Computed values

TaNbAuC [#166]
functional: DFT-r2SCAN
ΔH_f: -0.48 eV atom⁻¹

CaLaPd6 [#99], no spin
functional: DFT-r2SCAN
ΔH_f: -0.67 eV atom⁻¹

K3GdSc2O6 [C2/m]
functional: DFT-r2SCAN
ΔH_f: -2.97 eV atom⁻¹

Ca4Mg3Zn8Os(CO3)16 [#148]
functional: HSEsol
ΔH_f: -1.85 eV atom⁻¹

LiV7O16 [#6]
functional: DFT-r2SCAN
ΔH_f: -2.55 eV atom⁻¹

Pb15Zr16O45(TeO3) [#5]
functional: DFT-HSE06
ΔH_f: -2.50 eV atom⁻¹

HfZr2N3 [#139]
functional: r2SCAN+rVV10
ΔH_f: -2.01 eV atom⁻¹

Pd3Sb [Pm-3m]
functional: DFT-r2SCAN
ΔH_f: -0.35 eV atom⁻¹

SiSBr2 [#15]
functional: HSEsol
ΔH_f: -0.84 eV atom⁻¹

Bi6TiF22 [#2]
functional: DFT-r2SCAN
ΔH_f: -2.76 eV atom⁻¹

Rb2Ir2PtGe3 [Pmmn]
functional: DFT-r2SCAN
ΔH_f: -0.35 eV atom⁻¹

In8As7NS32 [#81]
functional: r2SCAN+rVV10
ΔH_f: -0.23 eV atom⁻¹

BaH2 [#225]
functional: DFT-r2SCAN
ΔH_f: -0.60 eV atom⁻¹
observed: BaH2 (Pnma): formation enthalpy -179 kJ/mol (298 K)

Sn(SeO4)2 [#147]
functional: r2SCAN+rVV10
ΔH_f: -0.93 eV atom⁻¹

KSc2OTe2 [#123]
functional: DFT-r2SCAN
ΔH_f: -2.02 eV atom⁻¹

Mg2HgSe2 [#158]
functional: r2SCAN+rVV10
ΔH_f: -1.05 eV atom⁻¹